DFT results

C, sheet, +0.8% biaxial strain in its plane | WC | energy relative to the unstrained cell 3.276 meV/atom | mean in-plane stress, positive in tension 3.294 N/m
ScSbSe2Te in R3m, +1.6% biaxial strain in the (0001) plane | PBE+D3(BJ) | energy relative to the unstrained cell 3.557 meV/atom | mean in-plane stress, positive in tension 1.405 GPa
AgCuGa2Se4 in I-4, -1% biaxial strain in the (001) plane | PET-MAD-S 1.6 (machine-learned potential) | energy relative to the unstrained cell 0.918 meV/atom | mean in-plane stress, positive in tension -0.632 GPa
chalcopyrite CuGaTe2 in I-42d, +1.6% biaxial strain in the (001) plane | PW91 | energy relative to the unstrained cell 3.115 meV/atom | mean in-plane stress, positive in tension 1.039 GPa
4H-silicon carbide, -1% biaxial strain in the (11-20) plane | MACE-MPA-0 (machine-learned potential) | energy relative to the unstrained cell 3.499 meV/atom | mean in-plane stress, positive in tension -5.387 GPa
Ge6SeTe5 in Cm, +2% biaxial strain in the (001) plane | SCAN | energy relative to the unstrained cell 4.083 meV/atom | mean in-plane stress, positive in tension 1.257 GPa
Ga4P3N in Cm, -1.2% biaxial strain in the (010) plane | SevenNet-l3i5 (machine-learned potential) | energy relative to the unstrained cell 2.366 meV/atom | mean in-plane stress, positive in tension -1.713 GPa
ordered Ge0.875Si0.125 in P3m1, -2.25% uniaxial strain along [11-20] | r2SCAN | energy relative to the unstrained cell 5.369 meV/atom | uniaxial stress, positive in tension -3.494 GPa
ordered InP0.5As0.5 in P-4m2, +2% uniaxial strain along [001], other dimensions held | LDA | energy relative to the unstrained cell 2.849 meV/atom | uniaxial stress, positive in tension 1.756 GPa
gray selenium (Se), -3.6% biaxial strain in the (0001) plane | LDA | energy relative to the unstrained cell 11.52 meV/atom | mean in-plane stress, positive in tension -2.091 GPa
GeHf5N8 in I-4, +2% biaxial strain in the (001) plane, other dimensions held | PET-OMat-S (machine-learned potential) | energy relative to the unstrained cell 8.526 meV/atom | mean in-plane stress, positive in tension 5.011 GPa
B20 manganese monogermanide, +1.5% biaxial strain in the (001) plane, other dimensions held | MACE-MPA-0 (machine-learned potential) | energy relative to the unstrained cell 5.235 meV/atom | mean in-plane stress, positive in tension 3.998 GPa